## CsRbHOCl in Cm, neutral O interstitial, 30-atom cell
DFT-PBEsol results
theoretical largest energy gap near the Fermi level: 2.852 eV
theoretical energy of the lowest unoccupied state relative to the highest occupied state: 2.852 eV

## GdMnO3 in Pnma, (100) surface, 11.1 Å film
HSE12 results
remark: not the ground state
ionization energy: 5.59 eV